Computed values

Task: estimate the rVV10 result for orthorhombic PtNO2F6 (Cmmm).
Answer: mean atomic volume 12.9 Å^3/atom